Computed values

MoCo3Si5 (space group P3m1) / HISS / calculated band gap 0.00 eV
Zr6Ga2Al (space group P-62m) / r2SCAN / formation energy -0.44 eV/atom
YCuMnGe2 (space group I-4m2) / r2SCAN / density of states within about 0.4 eV of the Fermi level 0.376 states/eV per atom / spin polarisation near the Fermi level -33.79 % / largest spin moment on one atom 3.647 μB
WMoSe2Te2, neutral Te vacancy defect in a sheet, 36-atom cell / HSE06 / height between the outermost atoms 3.848 Å / mean outward shift of the defect site's first shell of neighbours -0.066 Å / largest shift of a host atom 0.192 Å
ordered Cd0.6Zn0.4Te (space group I-4m2) / PBEsol / elastic constant C13 37.53 GPa / elastic constant C33 60.03 GPa / elastic constant C44 23.16 GPa / Poisson's ratio (Hill average) 0.330 / longitudinal speed of sound in a polycrystal 3.403 km/s / transverse speed of sound in a polycrystal 1.716 km/s
Pt-Cu compound PtCu2 (space group P-3m1), (10-10) face, 11.6 Å film / HSE06 / density of states within about 0.2 eV of the Fermi level 0.319 states/eV per atom
palladium silicide Pd3Si4 (space group C2/m) / r2SCAN / lattice constant a 11.95 Å / lattice constant b 3.672 Å / lattice constant c 5.052 Å / density 6.495 g/cm³ / mean distance to the nearest neighbour 2.438 Å / β of the conventional cell 95.57 °
niobium vanadium gallium fluoride NbV2Ga3F18 (space group P-1) / HSE06 / calculated band gap 1.06 eV